Calculated properties

Calculations on the silicon vacancy adjacent to a hydrogen interstitial defect in low quartz (SiO2) (charge +1, spin 1, about C1 symmetry, nucleus: O with 2 Si at 1.69 to 1.70 Å, part of the defect, 2.87 Å from the atom with the most spin) with DD-PBE0 on HSE06 geometries yield an isotropic hyperfine interaction with the oxygen-17 nucleus of 1.54 MHz, a uniaxial hyperfine constant b of the oxygen-17 nucleus (A∥ = a + 2b) of -0.23 MHz, a ¹⁷O NQCC of -7.75 MHz and a ∫(ρ↑ − ρ↓) dV over the atom's Voronoi cell of 0.000 electrons.
Calculations on a Ga atom (neighbours O at 1.93, 1.94, 1.98 and 1.98 Å; H at 1.74 Å; nearest metal In at 3.12 Å; 1.58 Å from the defect) at an O vacancy holding one H (charge +1; as H on metal; the missing O was bonded to 2 In and 1 Ga; nearest metals Ga at 1.6 Å, In at 2.2 Å, In at 2.6 Å, In at 3.2 Å and In at 3.6 Å) in amorphous In-Ga-Zn-O (In:Ga:Zn = 3:1:1) with HSE06 ΔSCF on r2SCAN geometries (remark: not checked against measurements; a learned potential made the glass; without the cell's charged background, about 0.2 eV higher per unit of positive charge) yield a ΔBE(Ga 2p) relative to the Ga mean in the defect-free film of 0.52 eV.
Calculations on an oxygen interstitial defect in NiAl (Pm-3m, No. 221) (O2 partial pressure of 1 bar, provided no compound precipitates) with RPBE on rescaled r2SCAN geometries (remark: not checked against measurements) yield a base-10 logarithm of the solid solubility of oxygen at 800 °C in atoms per matrix atom of -2.3.
Calculations on hafnium-site magnesium in HfZrO4 (Pc, No. 7) (polar orthorhombic phase, Hf and Zr in alternate (001) planes, charge -1, spin 1/2, about C1 symmetry, nucleus: O with 1 Hf at 2.06 Å and 2 Zr at 2.06 to 2.16 Å, 2.83 Å from the atom with the most spin) with HSE yield a net p-electron spin within the atom's projector augmented-wave sphere of 0.015 electrons.